Relaxed structures from a DFT study of a free-standing (111) film of 5 cation layers cut from polar orthorhombic (Pca21) Hf0.5Zr0.5O2; polar axis c, Hf and Zr in alternate planes, with 1 × (O replaced by N on the positive face and H⁺ added on the negative face) per 45 Å² cell

They can include metastable forms, forms that only their symmetry keeps from distorting, and reference structures, such as a clean host or a free molecule. Many lattices were held, and may come from another functional. Learned potentials proposed many of the starting structures, and made any amorphous part.

A film (1 H, 10 Hf, 1 N, 39 O and 10 Zr atoms), relaxed in r2SCAN+rVV10:
61
Lattice="7.1419 0 0 3.5415 6.3552 0 0 0 28.9" pbc="T T F"
O 1.029 0.036 7.001
O 3.613 2.456 7.21
O 8.724 5.754 7.155
O 6.913 2.545 7.712
Zr 3.462 4.953 7.865
Hf 5.18 1.358 8.029
Zr 1.835 1.615 7.963
Hf 7.248 4.581 8.316
O 3.373 0.276 8.667
O 9.076 3.662 8.787
O 5.174 4.404 8.821
O 6.504 0.081 9.217
O 4.72 2 9.931
O 1.595 1.411 10.032
N 7.26 4.612 10.356
Zr 3.501 0.411 10.821
Zr 5.405 3.707 10.903
Hf 8.833 3.344 10.986
Hf 7.182 0.243 11.141
O 3.375 4.495 11.058
O 6.994 2.268 11.659
O 5.426 5.779 11.792
O 5.207 0.189 11.922
O 2.9 2.019 12.17
O 5.183 3.442 13.019
O 8.256 4.043 12.951
O 7.263 0.259 13.368
Zr 7.058 2.456 13.78
Hf 5.246 5.348 13.95
Zr 8.927 5.705 13.881
O 3.386 0.136 14.072
Hf 3.606 2.248 14.051
O 3.399 4.287 14.594
O 5.455 1.439 14.747
O 1.623 2.164 14.854
O 6.469 4.054 15.124
O 4.661 6.035 15.896
O 8.756 5.468 16.003
O 3.676 2.289 16.307
Zr 3.467 4.47 16.709
Zr 1.817 1.341 16.825
Hf 5.245 1.04 16.946
O 6.947 2.155 17.022
Hf 7.173 4.286 17.001
O 6.945 6.3 17.551
O 9.008 3.449 17.678
O 5.193 4.141 17.786
O 10.053 6.065 18.095
O 1.621 1.155 18.923
O 4.615 1.731 18.864
O 7.256 4.349 19.264
Zr 5.339 3.469 19.723
Zr 3.489 0.102 19.768
Hf 8.742 2.985 19.756
O 3.301 4.088 20.035
Hf 10.587 6.338 19.987
O 6.903 2.121 20.474
O 5.293 5.476 20.533
O 8.732 6.167 20.752
O 2.715 1.688 21.113
H 3.182 1.98 21.899

A film (1 H, 10 Hf, 1 N, 39 O and 10 Zr atoms), relaxed in r2SCAN+rVV10:
61
Lattice="7.1419 0 0 3.5415 6.3552 0 0 0 28.8" pbc="T T F"
O 8.714 5.691 7.036
O 4.555 6.354 6.986
O 3.65 2.542 7.24
O 6.896 2.572 7.613
Zr 3.492 4.89 7.818
Hf 5.197 1.319 7.951
Zr 1.815 1.611 7.966
Hf 7.276 4.576 8.183
O 3.436 0.245 8.587
O 9.03 3.706 8.757
O 5.224 4.456 8.82
O 6.425 0.043 9.15
O 4.733 2.013 9.849
N 1.599 1.394 9.972
O 7.26 4.594 10.272
Zr 3.45 0.462 10.732
Zr 5.359 3.68 10.847
Hf 8.841 3.291 10.926
Hf 7.212 0.256 11.04
O 3.393 4.479 10.97
O 6.96 2.298 11.584
O 5.472 5.732 11.733
O 5.186 0.184 11.835
O 2.943 2.054 12.099
O 8.232 4.048 12.861
O 5.168 3.44 12.962
O 7.276 0.277 13.265
Zr 7.052 2.466 13.707
Zr 8.924 5.722 13.774
Hf 5.247 5.358 13.875
O 3.382 0.154 14.008
Hf 3.617 2.259 14.002
O 3.389 4.307 14.509
O 5.462 1.439 14.676
O 1.622 2.183 14.776
O 6.458 4.063 15.05
O 4.648 6.055 15.815
O 8.748 5.476 15.92
O 3.678 2.306 16.228
Zr 3.458 4.488 16.626
Zr 1.812 1.355 16.747
Hf 5.244 1.045 16.867
O 6.943 2.169 16.946
Hf 7.171 4.301 16.922
O 6.94 6.315 17.47
O 9.006 3.461 17.599
O 5.187 4.16 17.705
O 10.046 6.078 18.016
O 1.616 1.166 18.843
O 4.609 1.744 18.783
O 7.253 4.363 19.183
Zr 5.334 3.483 19.637
Zr 3.485 0.115 19.689
Hf 8.738 2.998 19.675
Hf 10.584 6.352 19.908
O 3.297 4.101 19.955
O 6.898 2.134 20.39
O 5.289 5.49 20.454
O 8.728 6.181 20.672
O 2.71 1.701 21.033
H 3.181 1.998 21.814
